Calculated properties

Formula	Symmetry	System	Theory	Remark	Result
alpha-quartz SiO2	P3221	Os on Si's site, charge +2, spin 1, about C2 symmetry, nucleus: Si with 4 O at 1.58 to 1.74 Å, 3.25 Å from the atom with the most spin, mean of 2 alike	r²SCAN on HSE06 geometries	the ground state is unsure	spin-up minus spin-down electron count in the atom's Voronoi cell 0.007 electrons
hafnia	Pca2_1, No. 29	tantalum–hydrogen defect pair (Ta_Hf–H_i), charge -3, spin 1/2, about C1 symmetry, nucleus: Ta with 1 H at 1.79 Å and 6 O at 2.11 to 2.35 Å, part of the defect and with the most spin	DD-PBE0 on HSE06 geometries	the electron may be partly the host's own	spin-up minus spin-down electron count in the atom's Voronoi cell 0.645 electrons
diamond cubic silicon	-	substitutional beryllium (Be_Si), charge -1, spin 1/2, about Cs symmetry, nucleus: Si with 4 Si at 2.36 to 2.37 Å, 5.8 Å from the atom with the most spin	PBEsol on HSE06 geometries	probably depends on the cell's size	spin-up minus spin-down electron count in the atom's Voronoi cell 0.022 electrons
alpha-gallium(III) nitride	-	phosphorus–nitrogen defect pair (P_N–N_i), charge 0, spin 1/2, about Cs symmetry, nucleus: P with 1 N at 1.61 Å and 4 Ga at 2.17 to 2.67 Å, part of the defect and with the most spin	DD-PBE0 on HSE06 geometries	-	spin-up minus spin-down electron count in the atom's Voronoi cell 0.586 electrons
zinc blende SiGe	-	cobalt substitutional on silicon (Co_Si), an ordered alloy, charge -2, spin 3/2, about Td symmetry, nucleus: Ge with 1 Co at 2.36 Å and 3 Si at 2.39 Å, 2.36 Å from the atom with the most spin, mean of 4 alike	HSE	-	spin-up minus spin-down electron count in the atom's Voronoi cell 0.033 electrons; s-orbital spin population in the atom's PAW sphere 0.003 electrons; p-projected spin magnetization within the atom's PAW sphere -0.007 electrons; d-projected spin magnetization within the atom's PAW sphere 0.005 electrons
rutile titania	-	palladium substitutional on titanium (Pd_Ti), charge -1, spin 1/2, about D2h symmetry, nucleus: Ti with 6 O at 1.87 to 2.00 Å, 3.58 Å from the atom with the most spin, mean of 4 alike	DD-PBE0 on HSE06 geometries	-	spin-up minus spin-down electron count in the atom's Voronoi cell 0.033 electrons
HfZrO4	Pc	Al on Hf's site next to Sc on Hf's site, polar orthorhombic phase, Hf and Zr in alternate (001) planes, charge -1, spin 1/2, about C1 symmetry, nucleus: Hf with 7 O at 2.05 to 2.25 Å, 3.65 Å from the atom with the most spin	PBEsol on HSE06 geometries	this charge is never the stable one	spin-up minus spin-down electron count in the atom's Voronoi cell 0.000 electrons
alpha-aluminum oxide	R-3c, No. 167	chlorine–gallium defect pair (Cl_O–Ga_Al), charge +2, spin 1/2, about C1 symmetry, nucleus: O with 3 Al at 1.87 to 2.04 Å and 1 Ga at 2.11 Å, 2.64 Å from the atom with the most spin	r²SCAN on HSE06 geometries	-	spin-up minus spin-down electron count in the atom's Voronoi cell 0.033 electrons
4H-silicon carbide	-	aluminum–aluminum defect pair (Al_Si–Al_Si), 4H polytype, charge 0, spin 1, on the quasi-cubic site of Si and the quasi-cubic site of Si, about Cs symmetry, nucleus: C with 2 Si at 1.83 to 1.84 Å and 2 Al at 1.98 to 1.99 Å, with the most spin	r²SCAN on HSE06 geometries	the ground state is unsure; probably depends on the cell's size	spin-up minus spin-down electron count in the atom's Voronoi cell 0.282 electrons
rutile SnO2	P42/mnm	Au on Sn's site, charge 0, spin 1/2, about C2h symmetry, nucleus: Sn with 6 O at 2.02 to 2.07 Å, 3.75 Å from the atom with the most spin, mean of 2 alike	DD-PBE0 on HSE06 geometries	-	spin-up minus spin-down electron count in the atom's Voronoi cell 0.002 electrons
disilicon dinitride oxide	Cmc2_1, No. 36	vanadium substitutional on silicon, charge -1, spin 1, about C1 symmetry, nucleus: Si with 1 O at 1.63 Å and 3 N at 1.67 to 1.74 Å, 3.02 Å from the atom with the most spin	HSE	-	spin-up minus spin-down electron count in the atom's Voronoi cell 0.005 electrons; s-orbital spin population in the atom's PAW sphere 0.002 electrons; p-projected spin magnetization within the atom's PAW sphere 0.003 electrons; d-projected spin magnetization within the atom's PAW sphere 0.001 electrons
diamond-cubic germanium	Fd-3m, No. 227	substitutional platinum (Pt_Ge), at the measured lattice, charge -1, spin 1/2, about Cs symmetry, nucleus: Pt with 4 Ge at 2.37 to 2.39 Å, part of the defect and with the most spin	HSE	sensitive to the k-mesh	spin-up minus spin-down electron count in the atom's Voronoi cell 0.248 electrons; p-projected spin magnetization within the atom's PAW sphere 0.020 electrons; d-projected spin magnetization within the atom's PAW sphere 0.115 electrons
diamond (carbon)	-	magnesium-vacancy complex (Mg_C–Vac_C), charge -3, spin 1/2, about Ci symmetry, nucleus: C with 4 C at 1.53 to 1.55 Å, 3.86 Å from the atom with the most spin, mean of 2 alike	r²SCAN on HSE06 geometries	-	spin-up minus spin-down electron count in the atom's Voronoi cell 0.010 electrons
hexagonal La2O3	P-3m1	F on O's site next to Hf on La's site, charge -1, spin 1/2, on the O site with 6 La at a mean 2.73 Å, about C1 symmetry, nucleus: La with 7 O at 2.32 to 2.79 Å, 6.68 Å from the atom with the most spin	DD-PBE0 on HSE06 geometries	the cell is far too small for this state	spin-up minus spin-down electron count in the atom's Voronoi cell 0.004 electrons
zinc blende gallium(III) arsenide	-	zirconium substitutional on gallium (Zr_Ga), charge 0, spin 1/2, about D2 symmetry, nucleus: Ga with 4 As at 2.44 to 2.45 Å, 8.04 Å from the atom with the most spin, mean of 4 alike	HSE	-	spin-up minus spin-down electron count in the atom's Voronoi cell 0.001 electrons
magnesia	Fm-3m, No. 225	titanium–hydrogen defect pair (Ti_Mg–H_i), charge -1, spin 1, about C3v symmetry, nucleus: Ti with 1 H at 1.69 Å and 6 O at 2.23 to 2.25 Å, part of the defect and with the most spin	HSE	-	spin-up minus spin-down electron count in the atom's Voronoi cell 1.632 electrons; s-orbital spin population in the atom's PAW sphere 0.009 electrons; p-projected spin magnetization within the atom's PAW sphere 0.012 electrons; d-projected spin magnetization within the atom's PAW sphere 1.562 electrons
argutite (germania)	-	iridium substitutional on germanium (Ir_Ge), charge 0, spin 1/2, about D2h symmetry, nucleus: Ir with 6 O at 1.94 to 1.97 Å, part of the defect and with the most spin	PBEsol on HSE06 geometries	-	spin-up minus spin-down electron count in the atom's Voronoi cell 0.587 electrons
ZrSiO4	I41/amd	F on O's site next to Y on Zr's site, charge +1, spin 1/2, about C1 symmetry, nucleus: Si with 4 O at 1.60 to 1.67 Å, 1.67 Å from the atom with the most spin	r²SCAN on HSE06 geometries	-	spin-up minus spin-down electron count in the atom's Voronoi cell -0.010 electrons
zinc-blende InP	F-43m	Na on In's site, charge -1, spin 1/2, about C3v symmetry, nucleus: In with 4 P at 2.50 to 2.58 Å, 5.17 Å from the atom with the most spin, mean of 6 alike	r²SCAN on HSE06 geometries	-	spin-up minus spin-down electron count in the atom's Voronoi cell -0.001 electrons
bixbyite yttria	-	zirconium–hydrogen defect pair (Zr_Y–H_i), charge -1, spin 1/2, on the Y site with 6 O at a mean 2.28 Å, about C1 symmetry, nucleus: Y with 6 O at 2.25 to 2.35 Å, 3.78 Å from the atom with the most spin	PBEsol on HSE06 geometries	-	spin-up minus spin-down electron count in the atom's Voronoi cell 0.069 electrons
cubic gallium(III) phosphide	-	oxygen–sulfur defect pair (O_P–S_P), charge +1, spin 1/2, about Cs symmetry, nucleus: P with 4 Ga at 2.35 to 2.37 Å, 2.37 Å from the atom with the most spin, mean of 2 alike	PBEsol on HSE06 geometries	this charge is never the stable one	spin-up minus spin-down electron count in the atom's Voronoi cell 0.076 electrons
BN	F-43m	C on B's site next to C on B's site, charge -1, spin 1/2, about C1 symmetry, nucleus: B with 4 N at 1.55 to 1.61 Å, 2.65 Å from the atom with the most spin	r²SCAN on HSE06 geometries	this charge is never the stable one	spin-up minus spin-down electron count in the atom's Voronoi cell 0.017 electrons
beta-silicon nitride	-	cadmium substitutional on silicon (Cd_Si), charge -1, spin 1/2, about Cs symmetry, nucleus: Cd with 4 N at 2.04 to 2.14 Å, part of the defect, 2.14 Å from the atom with the most spin	HSE	-	spin-up minus spin-down electron count in the atom's Voronoi cell 0.006 electrons; s-orbital spin population in the atom's PAW sphere -0.003 electrons; p-projected spin magnetization within the atom's PAW sphere -0.006 electrons; d-projected spin magnetization within the atom's PAW sphere 0.012 electrons; f-electron spin density integrated over the atomic PAW sphere 0.001 electrons
monoclinic zirconium dioxide	-	iridium substitutional on zirconium (Ir_Zr), charge 0, spin 1/2, about C1 symmetry, nucleus: Zr with 7 O at 2.05 to 2.26 Å, 3.2 Å from the atom with the most spin	r²SCAN on HSE06 geometries	-	spin-up minus spin-down electron count in the atom's Voronoi cell 0.003 electrons